First-principles data

Calculations on a neutral Ag vacancy (4-fold site) in Ba2Ag3In4Ga (P-4m2) (30-atom cell) with r2SCAN meta-GGA yield a mean radial displacement of the defect's first coordination shell (positive outward) of -0.405 Å and a maximum atomic displacement in the host lattice of 0.429 Å.

With r2SCAN meta-GGA, we obtain for a neutral N vacancy (site 5 of 5) in Al4GaN5 (#8) (50-atom cell) a mean radial displacement of the defect's first coordination shell (positive outward) of -0.010 Å and a maximum atomic displacement in the host lattice of 0.094 Å.

Calculations on a neutral Ni vacancy in Ca3Ni4Sn4 (I-43m) (33-atom cell) with r2SCAN meta-GGA yield a mean radial displacement of the defect's first coordination shell (positive outward) of -0.106 Å and a maximum atomic displacement in the host lattice of 0.251 Å.

Calculations on a neutral Sb vacancy (site 2 of 2) in Ga3PSb2 (#156) (24-atom cell) with DFT (PBEsol) yield a mean radial displacement of the defect's first coordination shell (positive outward) of -0.309 Å and a maximum atomic displacement in the host lattice of 0.519 Å.

Calculations on a neutral Rh vacancy (5-fold site) in Ge7Rh5 (#107) (36-atom cell) with r2SCAN meta-GGA yield a mean radial displacement of the defect's first coordination shell (positive outward) of -0.108 Å and a maximum atomic displacement in the host lattice of 0.177 Å.

With r2SCAN meta-GGA, we obtain for a neutral Al-on-Zn antisite in Mg5Zn4Al4 (P-1) (26-atom cell) a mean radial displacement of the defect's first coordination shell (positive outward) of 0.043 Å and a maximum atomic displacement in the host lattice of 0.083 Å.

Calculations on a neutral Zn-on-Mg antisite in MgS5TeZn5 (#156) (48-atom cell) with HSE06 hybrid DFT yield a mean radial displacement of the defect's first coordination shell (positive outward) of -0.061 Å and a maximum atomic displacement in the host lattice of 0.101 Å.

With r2SCAN meta-GGA, we obtain for a neutral Mn-on-Ru antisite (next to 12 Mn, 1 Nb and 3 Ru) in Mn8NbRu3 (#156) (36-atom cell) (remark: doubtful) a mean radial displacement of the defect's first coordination shell (positive outward) of -0.003 Å and a maximum atomic displacement in the host lattice of 0.065 Å.

With DFT (PBEsol), we obtain for a neutral In vacancy (site 2 of 5) in Ga2In5Se2Te5 (#1) (42-atom cell) a mean radial displacement of the defect's first coordination shell (positive outward) of -0.039 Å and a maximum atomic displacement in the host lattice of 0.176 Å.

Calculations on a neutral V vacancy (site 1 of 2) in W2V2S7Se (Cm) (24-atom cell) with r2SCAN+D3(BJ) (remark: doubtful: the cell, or its vacuum, may be too small for this result) yield a mean radial displacement of the defect's first coordination shell (positive outward) of 0.120 Å and a maximum atomic displacement in the host lattice of 0.640 Å.

With r2SCAN meta-GGA, we obtain for a neutral P vacancy in AsB4P2Sb (#115) (32-atom cell) (remark: doubtful: the cell, or its vacuum, may be too small for this result) a mean radial displacement of the defect's first coordination shell (positive outward) of 0.895 Å and a maximum atomic displacement in the host lattice of 0.923 Å.

With r2SCAN meta-GGA, we obtain for a neutral H vacancy in CaHPZn (#166) (32-atom cell) a mean radial displacement of the defect's first coordination shell (positive outward) of -0.053 Å and a maximum atomic displacement in the host lattice of 0.061 Å.

With r2SCAN meta-GGA, we obtain for a neutral Al vacancy in Sc3AgAl3Ge2 (P31m) (27-atom cell) a mean radial displacement of the defect's first coordination shell (positive outward) of -0.025 Å and a maximum atomic displacement in the host lattice of 0.148 Å.

With r2SCAN meta-GGA, we obtain for a neutral Ni-on-Ge antisite (site 2 of 4) in Ge5Ni5Pt3Si3 (#8) (32-atom cell) a mean radial displacement of the defect's first coordination shell (positive outward) of 0.066 Å and a maximum atomic displacement in the host lattice of 0.205 Å.

Calculations on a neutral P vacancy in BGa3N3P (#156) (32-atom cell) with r2SCAN meta-GGA yield a mean radial displacement of the defect's first coordination shell (positive outward) of 0.692 Å and a maximum atomic displacement in the host lattice of 0.699 Å.

Calculations on a neutral B-on-As antisite in Nb5B2As (Fmmm) (32-atom cell) with r2SCAN meta-GGA yield a mean radial displacement of the defect's first coordination shell (positive outward) of -0.061 Å and a maximum atomic displacement in the host lattice of 0.080 Å.

With r2SCAN meta-GGA, we obtain for a neutral Sr vacancy in InO6SbSr2 (#12) (30-atom cell) a mean radial displacement of the defect's first coordination shell (positive outward) of 0.217 Å and a maximum atomic displacement in the host lattice of 0.251 Å.

With r2SCAN meta-GGA, we obtain for a neutral Zr-on-Ru antisite in Ru2ScZr (#225) (32-atom cell) a mean radial displacement of the defect's first coordination shell (positive outward) of 0.119 Å and a maximum atomic displacement in the host lattice of 0.120 Å.

Calculations on a neutral P vacancy in BiLa3NP (#11) (24-atom cell) with r2SCAN meta-GGA yield a mean radial displacement of the defect's first coordination shell (positive outward) of 0.037 Å and a maximum atomic displacement in the host lattice of 0.061 Å.

With r2SCAN meta-GGA, we obtain for a neutral Rh-on-Ga antisite (next to 4 Ga, 8 Rh and 2 Sc) in ScRh4Ga3 (Pmmm) (32-atom cell) a mean radial displacement of the defect's first coordination shell (positive outward) of 0.003 Å and a maximum atomic displacement in the host lattice of 0.144 Å.

Calculations on a neutral Mn vacancy in Mn2Ti (#227) (24-atom cell) with r2SCAN meta-GGA (remark: doubtful) yield a mean radial displacement of the defect's first coordination shell (positive outward) of -0.057 Å and a maximum atomic displacement in the host lattice of 0.083 Å.

With DFT (PBEsol), we obtain for a neutral V-on-Mo antisite (site 1 of 2) in VMo2CrN4 (P3m1) (32-atom cell) a mean radial displacement of the defect's first coordination shell (positive outward) of -0.038 Å.

Calculations on a neutral Ru-on-Pd antisite in PdRuSi4 (#166) (24-atom cell) with r2SCAN meta-GGA yield a mean radial displacement of the defect's first coordination shell (positive outward) of -0.054 Å and a maximum atomic displacement in the host lattice of 0.069 Å.

With r2SCAN meta-GGA, we obtain for a neutral Al-on-Ag antisite in AgAlSe4Sn (#74) (28-atom cell) a mean radial displacement of the defect's first coordination shell (positive outward) of -0.154 Å and a maximum atomic displacement in the host lattice of 0.186 Å.